Calculated properties

crystal	space group	system	theory	remark	surface energy σ [J/m2]	experimental value
Sc3AlN4	R-3m	(11-20) slab, film thickness 4.6 Å	optB88-vdW	doubtful: it includes the strain energy of another functional's geometry	3.21	-
cesium hexafluorobismuthate (CsBiF6)	R-3	(11-20) slab, film thickness 12.0 Å	DFT-PBE	doubtful: it includes the strain energy of another functional's geometry	0.07	-
gallium arsenide (GaAs)	-	(110) slab, film thickness 6.1 Å	DFT-PBE	-	0.60	surface energy = 0.76 J/m² ((110) face, fracture surface energy)
indium antimonide (InSb)	-	(110) slab, film thickness 11.5 Å	PET-MAD-S 1.6 (machine-learned potential)	-	0.47	-
Ge7C	P3m1	(11-20) slab, film thickness 7.6 Å	DFT-PBEsol	-	0.59	-
CoNi2Si6	Immm	(100) slab, film thickness 3.8 Å	r2SCAN+rVV10	-	1.80	-
YCN	C2/m	(010) slab, film thickness 5.6 Å	SevenNet-l3i5 (machine-learned potential)	-	1.05	-
Al2NP	P3m1	(11-20) surface, 15.7 Å film	DFT-PBEsol	doubtful: it includes the strain energy of another functional's geometry	0.17	-
Ce2BiO2	I4/mmm	(101) surface, 3.8 Å film	MACE-MPA-0 (machine-learned potential)	-	0.63	-
ZrTiGe2	Amm2	(010) slab, film thickness 3.9 Å	PET-OMAD-S (machine-learned potential)	-	1.75	-
InAlN2	P3m1	(11-20) slab, film thickness 5.0 Å	PBE+D3(BJ)	doubtful: it includes the strain energy of another functional's geometry	1.82	-
magnesium metasilicate (MgSiO3)	C2/m	(001) slab, film thickness 11.0 Å	DFT (LDA)	doubtful: it includes the strain energy of another functional's geometry	2.01	-
wurtzite-derived zinc silicon nitride	-	(100) slab, film thickness 5.2 Å	DFT-PBEsol	-	1.85	-
CrSi	P213	(001) surface, 11.4 Å film	DFT-PBE	doubtful: it includes the strain energy of another functional's geometry	2.21	-
Ruddlesden-Popper barium orthostannate	-	(001) slab, film thickness 6.6 Å	PET-OMAD-S (machine-learned potential)	-	0.52	-
IrCu	P-6m2	(11-20) slab, film thickness 5.3 Å	PET-OMAD-S (machine-learned potential)	-	2.63	-
CaAl2Ge2	P-3m1	(10-11) surface, 13.0 Å film	DFT-PBE	-	0.87	-
fcc titanium	-	(111) slab, film thickness 14.2 Å	CHGNet 0.3.0 (machine-learned potential)	-	0.61	Ti (phase not stated): mean surface energy = 1.7 J/m² (high temperature, printed temperature unit doubtful)
beta-iron monoboride	-	(001) slab, film thickness 6.0 Å	MACE-MPA-0 (machine-learned potential)	-	2.80	-
TiMo2S4	C2/m	(010) slab, film thickness 4.7 Å	DFT (LDA)	-	1.38	-
beta-tungsten disilicide	-	(11-20) slab, film thickness 5.3 Å	r2SCAN+rVV10+SOC	-	2.55	-
CrTaO4	Cmmm	(010) surface, 9.8 Å film	PET-OMat-S (machine-learned potential)	-	0.62	-
palladium(II) selenide (PdSe)	P63/mmc	(10-10) slab, film thickness 9.9 Å	PW91	doubtful: it includes the strain energy of another functional's geometry	0.46	-
PtNiGeSi	P21/m	(010) surface, 3.5 Å film	SevenNet-l3i5 (machine-learned potential)	-	0.84	-